Calculated properties

Compound & Case & Functional & Remark & Segregation energy from the film's middle (negative if favorable) [eV per Nd] \\
\hline
free-standing (001) slab of polar orthorhombic (Pca21) HfO2 with 6 cation layers & polarization along c, 1×2 surface cell, positive and negative polar surfaces bearing 2 OH⁻ and 2 H⁺ respectively, Nd-doped (2 on Hf sites, with 1 O vacancy, per 52 Å² cell), dopants in the surface cation layer on the negative side & one-shot HSE06 on r²SCAN+rVV10 orbitals and geometries & the same calculation in r2SCAN+rVV10 missed its lab check; the doped film is only metastable with the dopants in the middle & -0.561 \\